Calculated properties

[DFT (r2SCAN)] LiNbO3 (space group R3c), cleavage on the (11-20) plane, LiNbO3-type structure, a corrugated cut whose sides interlock by 0.73 Å, with O outermost on both sides: P-wave modulus perpendicular to the plane = 210 GPa
[r2SCAN+rVV10] WSe₂ (space group P6₃/mmc), decohesion between adjacent (0001) planes, 2H polytype, cut between atomic planes 3.25 Å apart, with Se outermost on both sides: P-wave modulus perpendicular to the plane = 48 GPa